Calculated properties

a-Si₃N₄ with 4.3 NH₂ sites and 4.3 NH sites per nm² of surface, Cl atom (bonded to Cl; accepting an H bond from N) of intact adsorbed Cl2, adsorption density 0.86 nm⁻²; r2SCAN ΔSCF on r2SCAN+rVV10 geometries (remark: its lab check passed, but had no case like this; one small patch, and a learned potential made the glass; the surface is metastable, as it has a lower form; less sure, as electrons probably drifted into a level that the hole pulls down); Cl 2p3/2 XPS binding energy referred to the vacuum level of the surface before adsorption and calibrated to a single measured peak: 202.07 eV
[Co(H₂O)₆]²⁺ + C₄H₄O₄²⁻ = [Co(C₄H₄O₄)(H₂O)₅] + H₂O (aqueous), ligand, in any protonation state: succinate; PBE0-D3(BJ)/SMD//B3LYP-D4 with 12 explicit outer waters (remark: the same calculation in ωB97M-V/SMD missed its lab check; the method's mean absolute error on like measurements is 2.2 log units); binding constant expressed as log10 K at 25 °C: 7.5
molecule of O₂ occupying an interstice in an amorphous oxide of In and Zn in the atomic ratio 5:1, charge 0, as a triplet O2 molecule, with O bonded to In at 2.64 Å, and O bonded to In at 2.47 Å; r2SCAN (remark: a learned potential made the glass); r(O–O): 1.216 angstrom; highest harmonic vibrational frequency of the defect atoms (host fixed): 1475 cm-1; mean Bader atomic charge Q_B of the specified O atoms: -0.08 e
titanium silicide (TiSi₂) (Cmcm), Bᵢ; PBEsol (remark: not checked against measurements); defect formation energy relative to the lowest-energy B site at the Ti-rich limit where a native defect becomes spontaneous: 2.60 eV; defect formation energy relative to the lowest-energy B site at the Si-rich limit where a native defect becomes spontaneous: 1.34 eV; formation energy relative to the most stable B site, at the midpoint of the chemical potential range: 1.97 eV
rock-salt HfN (Fm-3m); RPBE (remark: not checked against measurements); ballistic conductance per unit area across the (001) plane: 1.04 ×10¹⁵ S/m²; ballistic conductance per unit area across the (110) plane: 1.13 ×10¹⁵ S/m²; ballistic conductance per unit area across the (111) plane: 1.16 ×10¹⁵ S/m²; ballistic conductance per area, mean over all planes: 1.12 ×10¹⁵ S/m²
Si, Al_Si–S_Si, charge 0, spin 1/2, about Cs symmetry, nucleus: Si with 4 Si at 2.35 to 2.36 Å, 3.66 Å from the atom with the most spin; HSE06; integrated spin magnetization in the atom's Voronoi volume: 0.021 electrons; net s-electron spin within the atom's projector augmented-wave sphere: 0.002 electrons; p contribution to the site's PAW-sphere spin magnetisation: 0.002 electrons; d-orbital spin population in the atom's PAW sphere: 0.002 electrons
intermediate of the gas-phase ligand exchange Co(tmeda)Cl2 + AlH3 → CoH(tmeda)Cl + AlH2Cl, quartet, with both the old and the new bonds; tmeda: tetramethylethylenediamine; PBE0-D3(BJ)//ωB97X-D3(BJ) (remark: not checked against measurements); enthalpy change from the free reactants at 298 K: -123.1 kJ/mol
gas-phase dissociative ionization e⁻ + nBuSH → CH3CH2CH2CHSH + H⁺ + 2 e⁻, parent molecule: 1-butanethiol; B2GP-PLYP-D3(BJ)//ωB97X-D3(BJ) (remark: not checked against measurements); thermodynamic energy threshold E_thr at 0 K: 17.46 eV